Simulation summary

1. trigonal rubidium silver platinum fluoride RbAgPtF6 (P312): r²SCAN V/N 19.3 Å^3/atom